Formula, System, Theory, Remark, Result
the reaction HCOOH* → HCOO* + H* on Mo(110) precovered with 1.7 PhEt per nm², "1.75 nm² cell, PhEt: ethylbenzene", RPBE//rev-vdW-DF2, the search may have missed a lower arrangement of the layer; any barrier to entering the layer is left out, apparent activation energy relative to the gas-phase reactant 0.21 eV
the reaction Ru(C6H6)(chd)* → Ru(chd)* + C6H6* on Ru(0001) precovered with 10.1 H per nm², "1.59 nm² cell, chd: 1,3-cyclohexadiene", optB88-vdW//rev-vdW-DF2, "the same calculation in rev-vdW-DF2 missed its lab check on clean surfaces' barriers; the search may have missed a lower arrangement of the layer; the path may rise further; any barrier to entering the layer is left out; only an estimate, as no saddle converged", apparent activation energy relative to the gas-phase reactant -0.62 eV
surface reaction Si3H8(ad) → SiH3SiH2SiH2(ad) + H(ad) on the Si termination of tetragonal MoSi2(112) in the presence of preadsorbed Si (16.9 atoms per nm²), 1.24 nm² cell, rev-vdW-DF2, this method missed its lab check on clean surfaces' barriers; the layer has a lower arrangement that the search missed; the surface itself rearranges; counts from the reactant's rearranged layer, apparent activation energy relative to the gas-phase reactant -0.14 eV; ΔETS relative to the clean surface (gas-phase reference for both) 0.10 eV
the reaction TiCpCl3* → Ti(cyclo[CCHCHCHCH])Cl3* + H* on Si-terminated C54-TiSi2(111) precovered with 7.3 CH3 per nm², 1.36 nm² cell, r2SCAN+rVV10//rev-vdW-DF2, "the same calculation in rev-vdW-DF2 missed its lab check on clean surfaces' barriers; the surface itself rearranges; counts from the reactant's rearranged layer; the top may be too high, as its layer is in a higher form than the reactant's; may include a further rebuilding of the surface", apparent activation energy relative to the gas-phase reactant 1.76 eV; ΔETS relative to the clean surface (gas-phase reference for both) 1.33 eV
elementary step O2* → 2O* on Rh(111) with a Cl precoverage of 4.0 × 10¹⁴ atoms/cm², 1.01 nm² cell, r2SCAN+rVV10//rev-vdW-DF2, the same calculation in rev-vdW-DF2 missed its lab check on clean surfaces' barriers; any barrier to entering the layer is left out; the slab's lower magnetic state isn't used, apparent activation energy relative to the gas-phase reactant -1.24 eV
the reaction CuCl* → Cu* + Cl* on Al-terminated θ-CuAl2(001) precovered with 6.8 CH3 per nm², 1.46 nm² cell, r2SCAN+rVV10//rev-vdW-DF2, "the same calculation in rev-vdW-DF2 missed its lab check on clean surfaces' barriers; the saddle has no imaginary mode on a rigid slab; the surface itself rearranges; the layer rearranges into a higher form than its reference, and a lower one may exist", apparent activation energy relative to the gas-phase reactant -2.78 eV
the reaction C2H4* → CH2CH* + H* on Ir(111) precovered with 7.8 CH per nm², 1.03 nm² cell, RPBE//rev-vdW-DF2, any barrier to entering the layer is left out, apparent activation energy relative to the gas-phase reactant 0.65 eV
reaction Ru(chd)(CO)3* → Ru(CO)3* + chd* on Ru/Si-terminated CsCl-type RuSi(110), "chd: 1,3-cyclohexadiene", RPBE//rev-vdW-DF2, "the path may rise further; only an estimate, as no saddle converged", apparent activation energy relative to the gas-phase reactant 0.95 eV